{"compound": "CdGeS2", "space_group": "No. 6", "method": "MACE-MPA-0 (machine-learned potential)", "formation energy referenced to the R3m phases of GeS and CdS [meV atom⁻¹]": -6.859}
{"compound": "CdGe3S4", "space_group": "No. 160", "method": "PBEsol", "remark": "doubtful: the cell and its end members may not have kept one structure", "formation energy referenced to the R3m phases of GeS and CdS [meV atom⁻¹]": -3.736}